Calculated properties

## AlH(CH3)2* + RuCl2(CO)3* → AlH(CH3)2Cl* + RuCl(CO)3* on RuAl(100) (Al termination)
r2SCAN+rVV10//rev-vdW-DF2 results
remark: this method puts whole depositions too far uphill
reaction energy at infinite separation of the adsorbed species: -0.77 eV

## Al$_{0.67}$Sc$_{0.33}$N (wurtzite), Y content 8.33% of cation sites, (0001)-oriented film at +1% biaxial strain, single Al$_{28}$Sc$_{16}$Y$_{4}$N$_{48}$ special quasirandom structure, monodomain
r2SCAN+rVV10 results
remark: not checked against measurements
stress-form piezoelectric constant (e33): 2.94 C/m2
stress-form piezoelectric constant (e31): -0.75 C/m2
stress-form piezoelectric constant (e15): -0.21 C/m2
clamped-film piezoelectric coefficient e$_{31}$,f: -2.96 C/m2

## *CH$_{3}$CH → *CH$_{3}$C + *H on the Co/Si-terminated CoSi(100) facet
rev-vdW-DF2 results
remark: not checked against measurements
reaction energy at infinite separation of the adsorbed species: 0.31 eV

## wurtzite GaN (P6$_{3}$mc), gallium-site titanium, charge 0, spin 1/2, about Cs symmetry, nucleus: Ga with 4 N at 1.94 to 1.96 Å, 3.23 Å from the atom with the most spin, mean of 2 alike
hybrid DFT (HSE06) results
remark: the isotropic part lacks core polarization
principal value of A(⁶⁹Ga) closest to zero: 41.0 MHz
⁶⁹Ga principal hyperfine coupling constant (second largest in magnitude): 41.9 MHz
principal value of A(⁶⁹Ga) with the greatest magnitude: 47.8 MHz

## NiSi (Pnma)
DFT (r2SCAN) results
average Bader atomic charge, Ni: -0.53 e
average Bader atomic charge, Si: 0.53 e

## free-standing brookite TiO$_{2}$(111) slab with 3 cation layers, hkl relative to a 9.2 Å × 5.4 Å × 5.1 Å cell, unpassivated
r2SCAN+rVV10 results
remark: not checked against measurements
avg. cation Bader charge, cation layer no. 1 from surface, avg. of both faces: 2.29 e
avg. cation Bader charge, cation layer no. 2 from surface, avg. of both faces: 2.33 e

## gas-phase reaction SiF3(Me-amd) → SiF2(Me-amd) + F, Me-amd: N,N'-dimethylacetamidinato
PBE0-D3(BJ) results
BDE_298: 645.9 kJ/mol
reaction entropy at 298 K and 1 bar: 157 J/(mol K)

## Pca2_1 HfO$_{2}$ (011) slab in vacuum (8 cation layers), polar axis: c, surface substitution: O by NH, 3 per face, cell area: 37 Å²
r2SCAN+rVV10 results
remark: not checked against measurements
average M–NH distance for NH bridging 3 metal centers on the P+ side: 2.25 angstrom
average QTAIM charge of NH with 3 cation neighbors at the surface with positive polarization charge: -1.22 e
average M–NH$_{2}$ distance for NH$_{2}$ bridging 2 metal centers on the P+ side: 2.36 angstrom
average QTAIM charge of NH$_{2}$ with 2 cation neighbors at the surface with positive polarization charge: -0.66 e
mean cation–O bond length for 3-coordinate O on the positively polarized surface: 2.13 angstrom
mean Bader charge of 3-coordinate oxygen at the positively polarised face: -1.34 e

## the reaction Mo(N(CH3)2)2* → Mo(N(CH3)2)* + N(CH3)2* on Mo(321)
optB88-vdW//rev-vdW-DF2 results
remark: this method puts whole depositions too far uphill
reaction energy at infinite separation of the adsorbed species: -0.43 eV

## isolated system of one neutral rubidium atom and one neutral silver atom, for the lowest-energy unrestricted determinant found
scalar-relativistic MP2 results
remark: unlike r2SCAN's
net number of unpaired electrons at 0.45 Å: 2
net number of unpaired electrons at 0.5 Å: 0.00
net number of unpaired electrons at 0.6 Å: 0.00
net number of unpaired electrons at 0.7 Å: 0.00

## gas-phase dissociative electron attachment e⁻ + MoO2(acac) → MoO(acac) + O⁻, acac: acetylacetonato
B2GP-PLYP-D3(BJ)//ωB97X-D3(BJ) results
remark: not checked against measurements; a ground state's spin is unsure
thermochemical onset at 0 K: 5.31 eV

## gas-phase reaction BiFCl2 → BiCl2 + F
PBE0-D3(BJ) results
r(Bi-F), leaving ligand, reactant geometry: 1.997 angstrom
total Wiberg-Mayer bond order to the leaving ligand: 0.62
relaxed bond force constant k$_{relaxed}$ for the bond that dissociates: 335 N/m
Bader fragment charge of the leaving ligand before dissociation: -0.69 e
unrelaxed electronic dissociation energy: 419 kJ/mol

## F_O in amorphous In-Ga-Zn-O (In:Ga:Zn = 3:1:2), at the oxygen site whose three bonds to indium measured 2.07, 2.13 and 2.15 Å before defect formation
DFT (r2SCAN) results
remark: a learned potential made the glass; not checked against measurements; one site in one model
reaction energy for filling the oxygen vacancy with ½F$_{2}$ (charge state 0 → +1, Fermi level at the CBM, negative if favorable): -5.52 eV
reaction energy for filling the oxygen vacancy with ½F$_{2}$ (charge state +2 → +1, Fermi level at the CBM, negative if favorable): -4.20 eV

## amorphous 2:1:2 indium-gallium-zinc oxide, Ga atom (neighbours O at 1.89, 1.89 and 1.90 Å; H at 1.57 Å; nearest metal Zn at 2.97 Å; 1.57 Å from the defect) at an O vacancy holding two H (charge +2; as one H on metal and a hydroxyl; the missing O was bonded to 3 In and 1 Ga; nearest metals Ga at 1.8 Å, In at 2.3 Å, In at 2.5 Å, In at 2.5 Å and Ga at 3.6 Å)
LAK on r2SCAN geometries results
remark: such values missed their lab check; a learned potential made the glass
⁷¹Ga quadrupole coupling C_Q (eQV_zz/h): -15.8 MHz
asymmetry parameter of the nuclear quadrupole interaction: 0.58

## glassy InGaZnO$_{4}$, Ga atom (bonded to 4 O; 3.34 Å from the defect) at an O vacancy holding two H (charge 0; as two H on metals; the missing O was bonded to 2 In and 1 Zn; nearest metals In at 2.0 Å, In at 2.4 Å, Zn at 3.2 Å, Ga at 3.3 Å and Ga at 3.6 Å)
DFT (r2SCAN) results
remark: such values missed their lab check; a learned potential made the glass
⁷¹Ga quadrupole coupling C_Q (eQV_zz/h): 23.5 MHz
asymmetry parameter of the nuclear quadrupole interaction: 0.51

## amorphous indium gallium zinc oxide (In:Ga:Zn = 5:1:3 in atomic ratio) with interstitial hydrogen, q = -1, O–H group with O–In = 2.25, 2.33, 2.42 Å and H···O = 1.76 Å to the next O
DFT (r2SCAN) results
remark: a learned potential made the glass; this method's wavenumbers just missed their lab check
calculated harmonic O-H stretch frequency: 3254 cm-1
d(O–H): 0.988 angstrom
Bader charge of the hydrogen atom: 0.61 e